DFT results

[r2SCAN meta-GGA] CrB-type SiYb: elastic constant (C11) = 116 GPa, elastic constant (C12) = 36.1 GPa, elastic constant (C13) = 37.1 GPa, elastic constant (C22) = 142 GPa, elastic constant (C23) = 31.0 GPa, elastic constant (C33) = 148 GPa
[r2SCAN meta-GGA] tetragonal Pt4Sr2YZn3 (#115): elastic constant (C11) = 119 GPa, elastic constant (C12) = 58.7 GPa, elastic constant (C13) = 76.9 GPa, elastic constant (C33) = 141 GPa, elastic constant (C44) = 22.1 GPa, elastic constant (C66) = 36.3 GPa
[r2SCAN meta-GGA] tetragonal MgRu2W (#123): elastic constant (C11) = 358 GPa, elastic constant (C12) = 160 GPa, elastic constant (C13) = 109 GPa, elastic constant (C33) = 269 GPa, elastic constant (C44) = 107 GPa, elastic constant (C66) = 129 GPa
[r2SCAN meta-GGA] Ir2ZrGe (Cmcm): elastic constant (C44) = 62.0 GPa, elastic constant (C55) = 107 GPa, elastic constant (C66) = 114 GPa